Calculated properties

## ClPrTe (P4/nmm, tetragonal)
r²SCAN+rVV10 results
shear modulus of elasticity: 33.0 GPa
tensile modulus: 84.9 GPa
Poisson's coefficient ν: 0.28
mass per unit volume: 6.09 g cm⁻³
B: 65.7 GPa
elastic anisotropy index Aᵁ: 0.30

## Al2AsSe4 (P4/nnc, tetragonal)
r²SCAN+rVV10 results
shear modulus of elasticity: 23.5 GPa
tensile modulus: 56.1 GPa
Poisson's coefficient ν: 0.19
mass per unit volume: 4.23 g cm⁻³
B: 28.5 GPa
elastic anisotropy index Aᵁ: 0.58

## GaMg2Rh3 (P-3m1, trigonal)
r²SCAN results
shear modulus of elasticity: 82.8 GPa
tensile modulus: 211 GPa
Poisson's coefficient ν: 0.28
mass per unit volume: 8.36 g cm⁻³
B: 157 GPa
elastic anisotropy index Aᵁ: 0.07

## AgSi3Y2 (Imm2, orthorhombic)
r²SCAN results
shear modulus of elasticity: 56.1 GPa
tensile modulus: 142 GPa
Poisson's coefficient ν: 0.26
mass per unit volume: 5.15 g cm⁻³
B: 98.2 GPa
elastic anisotropy index Aᵁ: 0.39